Calculated properties

Q: What does r2SCAN give for Sr2MgIr2Ga (Ibam, #72)?
A: The reflectance (450 nm) is 54 %, the reflectance (550 nm) is 55 %, the reflectance (633 nm) is 58 % and the reflectance (650 nm) is 58 %.

Q: What does r2SCAN give for Mg6Zn5Sn (Immm, #71)?
A: The absorption of a small sphere in water (400 to 700 nm) is 7.6 μm²/μm³ and the absorption of a small sphere in water (700 to 1350 nm) is 1.8 μm²/μm³.

Task: estimate the r2SCAN+rVV10 result for C12H10CoN6O6 (P21/c, #14).
Answer: energy above hull 216 meV/atom, cohesive energy 5.12 eV/atom and density 1.88 g/cm³

Task: estimate the r2SCAN result for beta-KSiH3 (Pnma).
Answer: hole mass (along c) 1.1 m_e, hole mass (along b) 2.1 m_e and hole mass (along a) 9.2 m_e